Calculated properties

HSE06 gives Ta on Hf's site in HfO2 (Pca21) (remark: some electrons of Ta_Hf(-3) may be the host's own) a metastable (-2/-3) triple acceptor level above the valence band of 5.26 eV and a metastable (-2/-3) triple acceptor level below the conduction band of 0.82 eV.
HSE06 predicts that the calcium-tantalum pair (Ca_Zr–Ta_Zr) in monoclinic zirconium(IV) oxide (remark: the host may rearrange around Ca_Zr–Ta_Zr(+1)) has a metastable (+1/0) donor level above the valence band of 1.49 eV and a metastable (+1/0) donor level below the conduction band of 3.72 eV.
r2SCAN predicts that Y on Al's site next to interstitial H in alpha-Al2O3 (R-3c) has a metastable (0/-1) acceptor level above the valence band of 3.41 eV.
HSE06 gives Ga on Si's site next to interstitial Cu in alpha-quartz SiO2 (P3221) a metastable (0/-1) acceptor level above the valence band of 7.51 eV and a metastable (0/-1) acceptor level below the conduction band of 0.27 eV.
HSE06 gives the tin-vacancy pair (Sn_Ga–V_Ga) in β-gallium sesquioxide (C2/m) (remark: Sn_Ga–v_Ga can rearrange into a lower defect) a metastable (+1/0) donor level above the valence band of 1.15 eV, a metastable (+1/0) donor level below the conduction band of 3.03 eV, a metastable (0/-1) acceptor level above the valence band of 1.92 eV, a metastable (0/-1) acceptor level below the conduction band of 2.27 eV, a metastable (-1/-2) double acceptor level above the valence band of 1.59 eV and a metastable (-1/-2) double acceptor level below the conduction band of 2.60 eV.
PBE0 predicts that silicon incorporated on the aluminum sublattice in wurtzite aluminium nitride (P63mc) has a metastable (0/-1) acceptor level above the valence band of 5.77 eV.
r2SCAN predicts that a vacancy of O next to a vacancy of O in InGaZnO4 (P2/m) (an ordered alloy) (remark: v_O–v_O(+4) may not be converged) has a metastable (+4/+3) transition level above the valence band of 1.11 eV.
r2SCAN predicts that the magnesium-nitrogen pair (Mg_Zn–N_O) in zincite (zinc monoxide) (remark: the host may rearrange around Mg_Zn–N_O(+3)) has a metastable (+3/+2) triple donor level above the valence band of -0.18 eV.